Computed values

r2SCAN+rVV10 run on GeI2Pr2 (P-3m1) finished: electron effective mass for density of states calculations = 1.0 m_0, effective density of states in the conduction band at 300 K = 2.6e+19 cm⁻³, energy separation between the two lowest conduction bands = 2.43 eV, valence-band hole effective mass = 1.1 m_0, hole density-of-states effective mass = 2.1 m_0, effective density of states at the valence band edge at 300 K = 7.5e+19 cm⁻³
r2SCAN run on SSe4Zn5 (R3m) finished: electron effective mass for density of states calculations = 0.15 m_0, effective density of states in the conduction band at 300 K = 1.4e+18 cm⁻³, energy separation between the two lowest conduction bands = 0.96 eV, valence-band hole effective mass = 0.83 m_0, hole density-of-states effective mass = 1.6 m_0, effective density of states at the valence band edge at 300 K = 5.2e+19 cm⁻³
r2SCAN run on PtSnS (Pca21) finished: electron effective mass for density of states calculations = 0.60 m_0, effective density of states in the conduction band at 300 K = 1.2e+19 cm⁻³, energy separation between the two lowest conduction bands = 0.26 eV, valence-band hole effective mass = 0.50 m_0, hole density-of-states effective mass = 1.7 m_0, effective density of states at the valence band edge at 300 K = 5.5e+19 cm⁻³
r2SCAN run on Zr(AsO4)F (C2/m) finished: electron effective mass for density of states calculations = 2.0 m_0, effective density of states in the conduction band at 300 K = 7.2e+19 cm⁻³, energy separation between the two lowest conduction bands = 0.15 eV, valence-band hole effective mass = 6.9 m_0, hole density-of-states effective mass = 16 m_0, effective density of states at the valence band edge at 300 K = 1.5e+21 cm⁻³
r2SCAN+rVV10 run on C14H13N3O2 (P-1) finished: electron effective mass for density of states calculations = 9.2 m_0, effective density of states in the conduction band at 300 K = 7e+20 cm⁻³, energy separation between the two lowest conduction bands = 0.00 eV, valence-band hole effective mass = 18 m_0, hole density-of-states effective mass = 13 m_0, effective density of states at the valence band edge at 300 K = 1.2e+21 cm⁻³
r2SCAN+U run on F6InNaW (P-31c) finished: electron effective mass for density of states calculations = 15 m_0, effective density of states in the conduction band at 300 K = 1.4e+21 cm⁻³, energy offset of the next same-spin conduction band = 0.00 eV, energy offset to the CBM of the other spin channel = 0.92 eV, valence-band hole effective mass = 2.0 m_0, hole density-of-states effective mass = 1.9 m_0
r2SCAN run on CdCr2SSe3 (Imm2) finished: electron effective mass for density of states calculations = 0.55 m_0, effective density of states in the conduction band at 300 K = 1e+19 cm⁻³, energy offset of the next same-spin conduction band = 0.08 eV, energy offset to the CBM of the other spin channel = 0.09 eV, valence-band hole effective mass = 2.8 m_0, hole density-of-states effective mass = 3.3 m_0
r2SCAN+U run on F7Li4Ni2O (Cm) finished: electron effective mass for density of states calculations = 33 m_0, effective density of states in the conduction band at 300 K = 4.8e+21 cm⁻³, energy offset of the next same-spin conduction band = 2.97 eV, valence-band hole effective mass = 4.2 m_0, hole density-of-states effective mass = 5.8 m_0, effective density of states at the valence band edge at 300 K = 3.5e+20 cm⁻³
r2SCAN+rVV10 run on C8H4BrNO3 (Pna21) finished: electron effective mass for density of states calculations = 5.9 m_0, effective density of states in the conduction band at 300 K = 3.6e+20 cm⁻³, energy separation between the two lowest conduction bands = 0.00 eV, valence-band hole effective mass = 10 m_0, hole density-of-states effective mass = 15 m_0, effective density of states at the valence band edge at 300 K = 1.4e+21 cm⁻³
r2SCAN+rVV10 run on Bi2NpRb3Te6 (C2/m) finished: electron effective mass for density of states calculations = 1.1 m_0, effective density of states in the conduction band at 300 K = 3e+19 cm⁻³, energy offset of the next same-spin conduction band = 0.19 eV, valence-band hole effective mass = 15 m_0, hole density-of-states effective mass = 7.4 m_0, effective density of states at the valence band edge at 300 K = 5e+20 cm⁻³
r2SCAN+U+rVV10 run on NH4VBr3 (P63) finished: electron effective mass for density of states calculations = 11 m_0, effective density of states in the conduction band at 300 K = 9.4e+20 cm⁻³, energy offset of the next same-spin conduction band = 0.00 eV, valence-band hole effective mass = 6.9 m_0, hole density-of-states effective mass = 10 m_0, effective density of states at the valence band edge at 300 K = 8.4e+20 cm⁻³
r2SCAN run on DyYO2(CN2) (P3m1) finished: electron effective mass for density of states calculations = 0.80 m_0, effective density of states in the conduction band at 300 K = 1.8e+19 cm⁻³, energy separation between the two lowest conduction bands = 1.19 eV, valence-band hole effective mass = 3.0 m_0, hole density-of-states effective mass = 8.1 m_0, effective density of states at the valence band edge at 300 K = 5.8e+20 cm⁻³
r2SCAN+rVV10 run on Br2Cs2F2Pd (Pmm2) finished: electron effective mass for density of states calculations = 2.3 m_0, effective density of states in the conduction band at 300 K = 9e+19 cm⁻³, energy separation between the two lowest conduction bands = 3.55 eV, valence-band hole effective mass = 5.2 m_0, hole density-of-states effective mass = 7.3 m_0, effective density of states at the valence band edge at 300 K = 4.9e+20 cm⁻³
r2SCAN+rVV10 run on Cl6Cs2IrLi (P-3m1) finished: electron effective mass for density of states calculations = 5.9 m_0, effective density of states in the conduction band at 300 K = 3.6e+20 cm⁻³, energy separation between the two lowest conduction bands = 0.20 eV, valence-band hole effective mass = 3.9 m_0, hole density-of-states effective mass = 7.3 m_0, effective density of states at the valence band edge at 300 K = 4.9e+20 cm⁻³
r2SCAN+rVV10 run on C6H12N5NaO5 (P-1) finished: electron effective mass for density of states calculations = 8.7 m_0, effective density of states in the conduction band at 300 K = 6.4e+20 cm⁻³, energy separation between the two lowest conduction bands = 0.00 eV, valence-band hole effective mass = 12 m_0, hole density-of-states effective mass = 12 m_0, effective density of states at the valence band edge at 300 K = 1.1e+21 cm⁻³
r2SCAN run on Ag3F6Pd (Fmmm) finished: electron effective mass for density of states calculations = 2.9 m_0, effective density of states in the conduction band at 300 K = 1.2e+20 cm⁻³, energy offset of the next same-spin conduction band = 0.70 eV, valence-band hole effective mass = 6.8 m_0, hole density-of-states effective mass = 7.4 m_0, effective density of states at the valence band edge at 300 K = 5e+20 cm⁻³